With r2SCAN+rVV10, we obtain for glassy S0.58As0.31Ag0.11 (remark: a learned potential made the glass; this method failed its lab check; its conductivities tend to be low) a Allen-Feldman thermal conductivity (100 K) of 0.167 W/(m K), a Allen-Feldman thermal conductivity (150 K) of 0.184 W/(m K), a Allen-Feldman thermal conductivity (200 K) of 0.192 W/(m K), a Allen-Feldman thermal conductivity (250 K) of 0.196 W/(m K), a Allen-Feldman thermal conductivity (400 K) of 0.202 W/(m K) and a Allen-Feldman thermal conductivity (500 K) of 0.203 W/(m K).
With r2SCAN+rVV10, we obtain for glassy silicon aluminum hafnium oxynitride (Al/(Si+Al+Hf) = 0.31, Hf/(Si+Al+Hf) = 0.29, N/(N+O) = 0.5) (remark: a learned potential made the glass; this method failed its lab check; its conductivities tend to be low) a Allen-Feldman thermal conductivity (100 K) of 0.347 W/(m K), a Allen-Feldman thermal conductivity (150 K) of 0.524 W/(m K), a Allen-Feldman thermal conductivity (200 K) of 0.663 W/(m K), a Allen-Feldman thermal conductivity (250 K) of 0.768 W/(m K), a Allen-Feldman thermal conductivity (400 K) of 0.954 W/(m K) and a Allen-Feldman thermal conductivity (500 K) of 1.02 W/(m K).
With r2SCAN+rVV10, we obtain for amorphous Ge9Se75S16 (remark: a learned potential made the glass; this method failed its lab check; its conductivities tend to be low) a Allen-Feldman thermal conductivity (600 K) of 0.130 W/(m K).
Calculations on glassy S0.5Te0.45As0.05 with r2SCAN+rVV10 (remark: a learned potential made the glass; this method failed its lab check; its conductivities tend to be low) yield a Allen-Feldman thermal conductivity (100 K) of 0.133 W/(m K), a Allen-Feldman thermal conductivity (150 K) of 0.139 W/(m K), a Allen-Feldman thermal conductivity (200 K) of 0.142 W/(m K), a Allen-Feldman thermal conductivity (250 K) of 0.143 W/(m K), a Allen-Feldman thermal conductivity (400 K) of 0.145 W/(m K) and a Allen-Feldman thermal conductivity (500 K) of 0.145 W/(m K).
Calculations on glassy Se0.43S0.3As0.27 with r2SCAN+rVV10 (remark: a learned potential made the glass; this method failed its lab check; its conductivities tend to be low) yield a Allen-Feldman thermal conductivity (100 K) of 0.133 W/(m K), a Allen-Feldman thermal conductivity (150 K) of 0.140 W/(m K), a Allen-Feldman thermal conductivity (200 K) of 0.143 W/(m K), a Allen-Feldman thermal conductivity (250 K) of 0.144 W/(m K), a Allen-Feldman thermal conductivity (400 K) of 0.146 W/(m K) and a Allen-Feldman thermal conductivity (500 K) of 0.147 W/(m K).
With r2SCAN+rVV10, we obtain for glassy B0.76N0.24 (2.393 g/cc) (remark: a learned potential made the glass; this method failed its lab check; its conductivities tend to be low) a Allen-Feldman thermal conductivity (600 K) of 2.36 W/(m K).
Calculations on glassy silicon lanthanum zirconium oxynitride (La/(Si+La+Zr) = 0.15, Zr/(Si+La+Zr) = 0.05, N/(N+O) = 0.35) with r2SCAN+rVV10 (remark: a learned potential made the glass; this method failed its lab check; its conductivities tend to be low) yield a Allen-Feldman thermal conductivity (100 K) of 0.366 W/(m K), a Allen-Feldman thermal conductivity (150 K) of 0.537 W/(m K), a Allen-Feldman thermal conductivity (200 K) of 0.663 W/(m K), a Allen-Feldman thermal conductivity (250 K) of 0.758 W/(m K), a Allen-Feldman thermal conductivity (400 K) of 0.929 W/(m K) and a Allen-Feldman thermal conductivity (500 K) of 0.990 W/(m K).
With r2SCAN+rVV10, we obtain for glassy Se0.5Te0.37Ge0.13 (remark: a learned potential made the glass; this method failed its lab check; its conductivities tend to be low) a Allen-Feldman thermal conductivity (100 K) of 0.122 W/(m K), a Allen-Feldman thermal conductivity (150 K) of 0.126 W/(m K), a Allen-Feldman thermal conductivity (200 K) of 0.128 W/(m K), a Allen-Feldman thermal conductivity (250 K) of 0.129 W/(m K), a Allen-Feldman thermal conductivity (400 K) of 0.130 W/(m K) and a Allen-Feldman thermal conductivity (500 K) of 0.130 W/(m K).